{"compound": "cubic LaScAl4", "space_group": "F-43m", "method": "sX-LDA", "near-Fermi-level density of states (DOS, window half-width ≈ 0.4 eV) [states/eV per atom]": 0.556}
{"compound": "Sr8Cd2In2SnSi3", "space_group": "Fmm2", "method": "r²SCAN", "volumetric mass density [g/cc]": 4.288, "mean nearest-neighbour distance [Å]": 3.089, "a [Å]": 9.072, "lattice parameter b [Å]": 9.600, "unit-cell edge length c [Å]": 24.16, "average distance from Si to its 2 nearest neighbors [Å]": 2.761}
{"compound": "Cu4Ag4Al", "space_group": "Cm", "method": "r2SCAN+D3(BJ)-ATM+SOC", "near-Fermi-level density of states (DOS, window half-width ≈ 0.4 eV) [states/eV per atom]": 0.295}
{"compound": "hexagonal CaLaPd4Ga2 (11-20)", "space_group": "P-6m2", "system": "film thickness 4.4 Å", "method": "r²SCAN", "near-Fermi-level density of states (DOS, window half-width ≈ 0.2 eV) [states/eV per atom]": 0.548}
{"compound": "HfZr2TiSi8", "space_group": "Amm2", "system": "W substituting for Zr, 1 in 8", "method": "r²SCAN", "near-Fermi-level density of states (DOS, window half-width ≈ 0.4 eV) [states/eV per atom]": 0.302}
{"compound": "rhombohedral Ti2W5", "space_group": "R-3m", "system": "point defect Ta_W (next to 6 Ti and 8 W), 5% Ta doping", "method": "MS-B86bl", "near-Fermi-level density of states (DOS, window half-width ≈ 0.4 eV) [states/eV per atom]": 0.861}
{"compound": "trigonal NbMoSeTe3", "space_group": "P3m1", "system": "vanadium-for-niobium substitution, 1 in every 4 substituted", "method": "r²SCAN", "near-Fermi-level density of states (DOS, window half-width ≈ 0.4 eV) [states/eV per atom]": 0.281, "spin polarisation in the vicinity of the Fermi level [%]": -23.50, "total magnetic moment per cell [Bohr magnetons]": 3.449, "maximum atom-resolved spin moment [Bohr magnetons]": 1.656}
{"compound": "BaCdOS", "system": "(11-20) film, about 8 Å thick (on the ordered crystal's own axes), with Sr for the outermost Ba", "method": "PBEsol", "EA [eV]": 2.91}
{"compound": "triclinic Ga7P2As2Sb3", "space_group": "P1", "system": "point defect Al_Ga (next to 4 Sb), 1 in every 14 substituted", "method": "BLYP+D3(BJ)", "remark": "doubtful: it includes the strain energy of another functional's geometry", "energy of substitution [eV]": -0.20}
{"compound": "monoclinic In2MnZr2S6", "space_group": "C2/m", "method": "r2SCAN+rVV10", "remark": "not the ground state", "maximum atom-resolved spin moment [Bohr magnetons]": 4.434}
{"compound": "marcasite-type RuN2", "system": "point defect Au_Ru, 1 in every 8 substituted", "method": "PBEsol", "energy of substitution [eV]": 2.39}
{"compound": "Ti2MoGa2", "space_group": "P4/mbm", "system": "Ge substituting for Ga, 1 in 12", "method": "r²SCAN", "near-Fermi-level density of states (DOS, window half-width ≈ 0.4 eV) [states/eV per atom]": 0.593}
{"compound": "tetragonal Sc4FeCo3", "space_group": "I4/mmm", "method": "PBEsol", "C33 [GPa]": 245.7, "C44 [GPa]": 56.26, "Poisson's ratio (Voigt–Reuss–Hill average)": 0.287, "longitudinal acoustic velocity (polycrystalline average) [km s⁻¹]": 6.095, "polycrystalline shear wave velocity [km s⁻¹]": 3.331, "Debye temperature from elastic constants [K]": 454.1}
{"compound": "monoclinic Au3Ag2CuIn2 (010)", "space_group": "Cm", "system": "film thickness 6.0 Å", "method": "PBEsol", "mean nearest-neighbour distance [Å]": 2.666, "film thickness t from the outermost nuclear positions [Å]": 6.034, "separation of the closest pair of atoms [Å]": 2.486}
{"compound": "cubic YbNi2", "space_group": "Fd-3m", "system": "point defect Yb_Ni[0], Yb-rich limit, 24-atom supercell", "method": "r²SCAN", "ΔEf [eV]": 1.39}
{"compound": "hexagonal Ti2Sn", "space_group": "P63/mmc", "system": "point defect Al_Sn, 1 in every 12 substituted", "method": "r²SCAN", "remark": "doubtful", "energy of substitution [eV]": 0.05}
{"compound": "monoclinic Pd2Au2AgCu2 (001)", "space_group": "C2/m", "system": "film thickness 11.8 Å", "method": "PET-OMat-S (machine-learned potential)", "surface energy γ [J/m2]": 1.23}
{"compound": "tetragonal TiAlN (100)", "space_group": "I-4m2", "system": "film thickness 8.3 Å", "method": "LDA", "near-Fermi-level density of states (DOS, window half-width ≈ 0.2 eV) [states/eV per atom]": 0.643}
{"compound": "Sc2TiRh5B2", "space_group": "P4/mbm", "system": "Se substituting for B, 1 in 8", "method": "PBEsol", "energy of substitution [eV]": 1.71}
{"compound": "monoclinic MnCo2CuN", "space_group": "P2/m", "method": "HSE06", "near-Fermi-level density of states (DOS, window half-width ≈ 0.4 eV) [states/eV per atom]": 0.180, "spin polarisation in the vicinity of the Fermi level [%]": -53.22, "maximum atom-resolved spin moment [Bohr magnetons]": 3.591}
{"compound": "BaLaAgS3", "space_group": "P21/m", "system": "neutral S-on-Ag antisite, 24-atom cell, from the pure elements", "method": "PET-OMat-S (machine-learned potential)", "ΔEf [eV]": 1.21}
{"compound": "tetragonal Ag4Cu (100)", "space_group": "P4/nmm", "system": "film thickness 7.1 Å", "method": "PBEsol", "mean nearest-neighbour distance [Å]": 2.648, "film thickness t from the outermost nuclear positions [Å]": 5.762, "separation of the closest pair of atoms [Å]": 2.485}
{"compound": "MgTiFe4", "space_group": "F-43m", "method": "PBEsol", "remark": "doubtful", "near-Fermi-level density of states (DOS, window half-width ≈ 0.4 eV) [states/eV per atom]": 0.807, "spin polarisation in the vicinity of the Fermi level [%]": 6.94, "maximum atom-resolved spin moment [Bohr magnetons]": 1.550}
{"compound": "cubic Nb4Co3IrPb4", "space_group": "P-43m", "method": "SevenNet-0 (machine-learned potential)", "cell volume per atom [Å³ per atom]": 19.3}
{"compound": "tetragonal Pt5PdZn4 (101)", "space_group": "P4/mmm", "system": "film thickness 11.1 Å", "method": "BEEF-vdW", "near-Fermi-level density of states (DOS, window half-width ≈ 0.2 eV) [states/eV per atom]": 0.481}
{"compound": "rhombohedral Ti2VMo2 (0001)", "space_group": "R-3m", "system": "film thickness 18.0 Å", "method": "PBEsol", "surface energy γ [J/m2]": 2.52}
{"compound": "monoclinic La3Au8In3", "space_group": "C2/m", "system": "point defect In_La[0] (18-fold site), 28-atom supercell", "method": "mBEEF", "near-Fermi-level density of states (DOS, window half-width ≈ 0.4 eV) [states/eV per atom]": 0.457}
{"compound": "orthorhombic Cd3HgTe4", "space_group": "Pmm2", "system": "point defect Zn_Cd (site 2 of 2), 1 in every 12 substituted", "experiment": "Cd0.75Hg0.25Te (alloy, F-43m): optical gap 1.03 eV (film, electrodeposited, annealed at 300 C, optical absorption)", "method": "r2SCANh", "calculated max. energy gap near EF [eV]": 1.262, "calculated ε(lowest unoccupied) − ε(highest occupied) [eV]": 1.262}
{"compound": "hexagonal BaAuGe", "space_group": "P63/mmc", "system": "point defect V_Ge[0], 24-atom supercell", "method": "HSE06", "near-Fermi-level density of states (DOS, window half-width ≈ 0.4 eV) [states/eV per atom]": 0.542}
{"compound": "monoclinic Ta2CrFeRu2", "space_group": "C2/m", "method": "mBEEF", "remark": "doubtful: the run may have ended in a false, metastable or unconverged electronic or spin state", "near-Fermi-level density of states (DOS, window half-width ≈ 0.4 eV) [states/eV per atom]": 0.911, "spin polarisation in the vicinity of the Fermi level [%]": -7.88, "maximum atom-resolved spin moment [Bohr magnetons]": 2.219}
{"compound": "SrCaPd2CuGe3", "space_group": "P1", "method": "PET-OMat-S (machine-learned potential)", "modulus of rigidity (Hill average) [GPa]": 25.95, "polycrystalline Young's modulus (Hill) [GPa]": 68.79, "highest phonon frequency at q = 0 for the cell used in the calculation [1/cm]": 230.0, "enthalpy of mixing ΔH_mix from the Amm2 end members Ca2Pd2CuGe3 and Sr2Pd2CuGe3 [meV/atom]": 3.960, "Poisson's ratio (Voigt–Reuss–Hill average)": 0.325, "longitudinal acoustic velocity (polycrystalline average) [km s⁻¹]": 4.005}
{"compound": "Pd5Sn", "space_group": "R32", "system": "(10-10) surface, 5.5 Å film", "method": "r²SCAN", "electron work function [eV]": 4.80}